Computed values

compound, space group, functional, V/N [Å³ per atom]
YCaB4, "P6/mmm, hexagonal", HSEsol+SOC, 12
Ga5P3Sb2, R3m, MS0, 24